intermetallic CaAu3Ni2 (space group P6/mmm), keeping the BaAu3Ni2 lattice | r²SCAN+rVV10 | net moment 0.09 μB/atom
intermetallic La6FeBi2 (space group P-62m) | vdW-DF2 | net moment 0.08 μB/atom